Task: estimate the r²SCAN+rVV10 result for CaSbTe2F (P4/nmm).
Answer: absorption of a small sphere in water (400 to 700 nm) 28 μm²/μm³ and absorption of a small sphere in water (700 to 1350 nm) 3.5 μm²/μm³

Q: What does r2SCAN give for Mg2Pt9Ga (P4/mmm)?
A: The absorption of a small sphere in water (400 to 700 nm) is 12 μm²/μm³ and the absorption of a small sphere in water (700 to 1350 nm) is 4.5 μm²/μm³.